Simulation summary

crystal	space group	system	method	average volume per atom [Å³/atom]
rhombohedral Al$_5$As$_2$Sb$_3$	R-3m, no. 166	biaxially strained by -3% in the (11-20) plane	r²SCAN-L	20.6
tetragonal Sr$_4$SnTe$_5$	I4/mmm, no. 139	-	MACE-MPA-0 (machine-learned potential)	37.0